First-principles data

With GFN1-xTB (tight binding), we obtain for Si3C (space group P-4m2) (+1.6% (001) biaxial strain) a D(E) averaged from about 0.2 eV below to about 0.2 eV above EF of 0.123 states/eV per atom, a ΔE vs. the undeformed cell of 4.931 meV atom⁻¹ and a ⟨σ∥⟩ (tension positive) of 3.107 GPa.
With r2SCAN+rVV10, we obtain for YCo2Sn (space group Fm-3m) a D(E) averaged from about 0.2 eV below to about 0.2 eV above EF of 0.799 states/eV per atom, a Fermi-surface average of vF of 2.689 10⁵ m/s, a spin polarization around the Fermi energy of -25.67 % and a maximum atom-resolved spin moment of 0.922 μB.
Calculations on SrZn2GaSi (space group I4mm) (+1.6% uniaxial strain along [100]) with r2SCAN yield a D(E) averaged from about 0.2 eV below to about 0.2 eV above EF of 0.239 states/eV per atom, a ΔE vs. the undeformed cell of 1.574 meV atom⁻¹ and a uniaxial stress (tension positive) of 1.707 GPa.
Calculations on SrPt2B2C (space group I4/mmm) with HSE06 yield a D(E) averaged from about 0.2 eV below to about 0.2 eV above EF of 0.120 states/eV per atom.
Calculations on CaLiIn5 (space group P4/mmm) with PBEsol yield a D(E) averaged from about 0.2 eV below to about 0.2 eV above EF of 0.473 states/eV per atom.
Calculations on RuRhInSn (space group F-43m) with optB88-vdW yield a D(E) averaged from about 0.2 eV below to about 0.2 eV above EF of 0.583 states/eV per atom, a Fermi-surface average of vF of 3.309 10⁵ m/s, a G_VRH of 39.58 GPa, a VRH Young's modulus of 108.8 GPa, a C11 of 189.1 GPa and a C12 of 122.5 GPa.
With optB88-vdW, we obtain for CaY2P (space group R-3m) a D(E) averaged from about 0.2 eV below to about 0.2 eV above EF of 1.134 states/eV per atom and a Fermi-surface average of vF of 1.980 10⁵ m/s.
Calculations on Zr2CS MAX phase (+3% (10-10) biaxial strain) with HSE03 yield a D(E) averaged from about 0.2 eV below to about 0.2 eV above EF of 0.199 states/eV per atom.